First-principles data

Calculations on the aluminum–carbon complex (Al<sub>Zr</sub>–C<sub>O</sub>) in monoclinic ZrO<sub>2</sub> (charge +2, spin 1/2, on the O site with 3 Zr at a mean 2.09 Å, about C1 symmetry, nucleus: O with 1 Al at 1.88 Å and 3 Zr at 2.19 to 2.30 Å, 2.72 Å from the atom with the most spin) with HSE06 (remark: the sign means little, as η is near 1) yield a ¹⁷O quadrupole coupling constant of 0.95 MHz and an asymmetry parameter η of 0.97.

Calculations on the aqueous [Hf(C<sub>4</sub>H<sub>6</sub>NO<sub>4</sub>)(OH)<sub>3</sub>(H<sub>2</sub>O)<sub>2</sub>] complex (octahedral, singlet, ligand bound by 1 carboxyl O, protonated at amine N; ligand, in any protonation state: L-aspartate) with ωB97M-V/SMD//B3LYP-D4 with 12 explicit outer waters yield a total IAO charge on the outer water molecules of -0.15 e.

Calculations on an O atom (bonded to 4 Zn at 1.95 to 1.97 Å) in amorphous Ga-Zn oxide (Ga:Zn = 1:5) (defect-free, quenched sample 7) with r2SCAN (remark: such values missed their lab check; a learned potential made the glass) yield a ¹⁷O quadrupolar coupling constant C_Q of 1.14 MHz and an electric field gradient asymmetry parameter of 0.46.

Calculations on a Zn atom (neighbours O at 1.89, 1.90 and 1.95 Å; nearest metal Zn at 2.83 Å; 2.84 Å from the defect) at an O vacancy (charge +2; the missing O was bonded to 4 Zn; nearest metals Zn at 2.2 Å, Zn at 2.6 Å, Zn at 2.8 Å, Ga at 3.1 Å and Zn at 3.3 Å) in amorphous Ga-Zn oxide (Ga:Zn = 1:2) with r²SCAN ΔSCF (remark: not checked against measurements; a learned potential made the glass; includes a lasting rearrangement of the glass; without the cell's charged background, about 0.2 eV higher per unit of positive charge) yield a ΔBE(Zn 2p) relative to the Zn mean in the defect-free film of 0.27 eV.

Calculations on the reaction O-H* + WF6 → O-WF5* + HF (first ligand exchange) on bixbyite-structure Y<sub>2</sub>O<sub>3</sub>(111) surface hydroxylated with 3.1 bridge-bonded OH per nm² (in-plane supercell area 1.94 nm²) with HSE06-D3(BJ)//r²SCAN+rVV10 (remark: r2SCAN+rVV10 missed its lab check on barriers; a higher saddle may lie on the way; other bonds change too) yield a transition-state energy relative to the separated reactants of -1.73 eV and a reverse activation energy from the adsorbed products of 1.68 eV.

Calculations on monolayer PtSe2 on a polar monolayer of α-In2Se3-type Ga2S3 (1×1 on 1×1 cells, the polar layer strained to fit, as the polar layer's dipole switches from away from PtSe2 to toward it) with optB86b-vdW (remark: not checked against measurements; sensitive to the choice of valence shells) yield an energy change ΔE of 2.21 meV Å⁻².

With r²SCAN molecular dynamics, we obtain for one impact of a neutral 15 eV Ar atom on a-SiO<sub>2</sub> bearing 4.1 Si–CH<sub>3</sub> groups per nm² (θ<sub>in</sub> = 0°, aimed 0.1 Å from the midpoint of the largest gap between the top atoms, along a line 1.83 Å from O 1.7 Å deeper than the top and 1.53 Å from O 2.5 Å deeper than the top, surface at 0 K) (remark: the total energy wasn't well conserved; one trajectory, not a mean; a learned potential made the glass) a kinetic energy of the remaining atoms at the end of the simulation (454 fs) of 3.41 eV, a final ΔE<sub>pot</sub> (t = 454 fs) of 2.70 eV and a dissipated energy E<sub>diss</sub> from damping that mimics the surrounding solid (end of run, 454 fs) of 8.26 eV.

Calculations on the carbon–germanium complex (C<sub>Si</sub>–Ge<sub>Si</sub>) in beta-Si<sub>3</sub>N<sub>4</sub> (net spin moment: 0 μB for charge -2, 1 μB for charge -3, metastable defect configuration for charge -2) with HSE06 (remark: one charge is never the lowest (negative U); such values missed their lab check) yield a lattice relaxation energy in charge state -2, starting from the relaxed structure of charge state -3 of 1.58 eV.